When the gas-phase dissociative ionization e⁻ + SnMe2Br2 → SnMe2Br⁺ + Br + 2 e⁻ is calculated with ωB97M-V//ωB97X-D3(BJ) (remark: not checked against measurements), the E_th (thermochemical, 0 K) is 10.32 eV.
When the gas-phase ion-pair formation e⁻ + AlMe3(CO) → AlMe3⁻ + CO⁺ + e⁻ is calculated with r²SCAN-D4//ωB97X-D3(BJ) (remark: not checked against measurements), the E_th (thermochemical, 0 K) is 14.15 eV.
We ran ωB97M-V//ωB97X-D3(BJ) on the gas-phase ion-pair formation e⁻ + IrCp(CO)(SMe2) → IrCp(CO)⁻ + Me2S⁺ + e⁻ (remark: not checked against measurements) and found that its E_th (thermochemical, 0 K) is 9.14 eV.
We ran B2GP-PLYP-D3(BJ)//ωB97X-D3(BJ) on the gas-phase dissociative electron attachment e⁻ + InCpMe → InMe + Cp⁻ (remark: not checked against measurements) and found that its E_th (thermochemical, 0 K) is -0.59 eV.